Computed values

Task: estimate the r2SCAN meta-GGA result for a neutral magnesium vacancy in Ag2MgGeO4 (space group #82) (Mg-rich).
Answer: ΔEf 8.03 eV

Q: What does r2SCAN+rVV10 give for a neutral tin vacancy in Li2Sn2S3 (space group #12) (Sn-rich)?
A: The ΔEf is 0.64 eV.